- CuSn2GaO4 (C2/m): DFT (PBEsol) harmonic mean of the directional hole effective masses 0.996 m_e, Voigt–Reuss–Hill shear modulus 43.21 GPa, modulus of elasticity (Hill average) 107.6 GPa, Poisson's ratio from the Hill-averaged bulk and shear moduli 0.245, polycrystalline longitudinal sound velocity 4.425 km/s
- NaAgIn2Te4 (No. 121): PBEsol+D3(BJ) (remark: doubtful: the gap is so narrow that the bands may be inverted) harmonic mean of the directional hole effective masses 0.153 m_e
- H4NI phase III: DFT-LDA harmonic mean of the directional hole effective masses 1.135 m_e
- LiSr4Ta2NbO12 (No. 139): r2SCAN meta-GGA (remark: doubtful) harmonic mean of the directional hole effective masses 1.335 m_e